Simulation summary

LiMoO2(PO4) (P21/c) by r2SCAN => rms vibrational amplitude of lithium along a single axis at T = 298 K 0.169 Å, rms vibrational amplitude of molybdenum along a single axis at T = 298 K 0.076 Å, rms vibrational amplitude of phosphorus along a single axis at T = 298 K 0.072 Å, rms vibrational amplitude of oxygen along a single axis at T = 298 K 0.100 Å
LiNiO2 (C2/m) by r²SCAN+U => rms vibrational amplitude of lithium along a single axis at T = 298 K 0.112 Å, rms vibrational amplitude of nickel along a single axis at T = 298 K 0.057 Å, rms vibrational amplitude of oxygen along a single axis at T = 298 K 0.071 Å